DFT results

## a-InGaZnO4 model prepared by cooling at 270 K/ps, In atom (with a share of the trapped electrons; neighbours O at 2.26, 2.41, 2.52 and 2.54 Å; nearest metal In at 3.18 Å; 2.66 Å from the defect) at interstitial H (charge -1; as a hydroxyl; nearest metals Zn at 2.6 Å, In at 2.7 Å, In at 2.7 Å, In at 2.7 Å and In at 2.9 Å)
LAK on r2SCAN geometries results
remark: such values missed their lab check, which had only other elements; a learned potential made the glass; it may ionize in a larger cell; metals trap two of the electrons, and in HSE06 such forms are almost never as stable as charge +1
quadrupole coupling constant C_Q of ¹¹⁵In: -203 MHz
electric-field-gradient (EFG) asymmetry η: 0.38